DFT results

an O vacancy with added 2 H near the interface of amorphous Al2O3 on amorphous InGaZn4O7, 2.2 Å into the amorphous InGaZn4O7 from interface 1
functional: HISS
remark: one site in one model; one charge is only metastable; the same calculation in HSE06 missed its lab check
transition level above valence band of amorphous InGaZn4O7 (+2/+1): 4.72 eV

an O vacancy near the interface of amorphous HfO2 on amorphous InGaZn4O7, 1.0 Å into the amorphous HfO2 from interface 1, at a site bonded to 2 Hf + 1 Zn
functional: HISS
remark: one site in one model; one charge is only metastable; the defect moves or rebonds away from this site; not converged with the cell's size; a lower structure may be missing; the same calculation in HSE06 missed its lab check
transition level above valence band of amorphous InGaZn4O7 (+2/0): 4.61 eV